Calculated properties

DFT (r2SCAN) gives LiGdZn2Ge2 (P63/mmc) (remark: the magnetic order is undecided) a largest atomic moment of 7.09 μB, a magnetisation of 0.78 T, a size of the spin polarisation at Fermi level of 37 % and a lead of parallel spins over the best other order of -1 meV per magnetic atom.
DFT (r2SCAN) gives orthorhombic Cu2ZnGeSe2S2 (Pmn21, no. 31) a volume of 20.1 Å³/atom.